When a Ga atom (bonded to 4 O; 3.39 Å from the defect) at interstitial H (charge -1; as H on metal; nearest metals Ga at 1.5 Å, Ga at 2.7 Å, Ga at 2.8 Å, Ga at 3.2 Å and Zn at 3.4 Å) in a-Ga-Zn-O (cation ratio Ga:Zn = 5:1) is calculated with LAK on r2SCAN geometries (remark: such values missed their lab check; a learned potential made the glass; usually not the lowest form at this charge), the quadrupole coupling C_Q of ⁷¹Ga is 15.7 MHz.
We ran LAK on r2SCAN geometries on a Ga atom (neighbours O at 1.79, 1.83, 1.86 and 1.94 Å; nearest metal Ga at 2.89 Å; 1.94 Å from the defect) at an O vacancy (charge +2; the missing O was bonded to 3 Ga; nearest metals Ga at 1.9 Å, Ga at 2.1 Å, Ga at 2.4 Å, Ga at 3.5 Å and Ga at 3.5 Å) in Ga₂O₃ in the amorphous state (remark: such values missed their lab check; a learned potential made the glass) and found that its quadrupole coupling C_Q of ⁷¹Ga is 24.6 MHz and its field-gradient asymmetry η is 0.52.
When a Ga atom (bonded to 4 O; 3.07 Å from the defect) at an O vacancy with one H 2.0 Å away (charge -1; as H on metal; the missing O was bonded to 1 In and 2 Ga; the metals nearest to the vacant site are In at 1.5 Å, Ga at 2.0 Å, Ga at 2.6 Å, Zn at 3.3 Å and Ga at 3.4 Å) in a-InGaZnO (In:Ga:Zn = 2:3:1) is calculated with r²SCAN (remark: such values missed their lab check; a learned potential made the glass; it may ionize in a larger cell; metals trap two of the electrons, and in HSE06 such forms are almost never as stable as charge +1), the quadrupole coupling C_Q of ⁷¹Ga is -20.5 MHz and the field-gradient asymmetry η is 0.89.
When a Ga atom (bonded to 5 O at 1.83 to 2.18 Å) in amorphous In-Ga oxide (In:Ga = 1:5) (defect-free, quenched sample 3) is calculated with r2SCAN with semicore states (remark: such values missed their lab check; a learned potential made the glass), the quadrupole coupling C_Q of ⁷¹Ga is -21.4 MHz.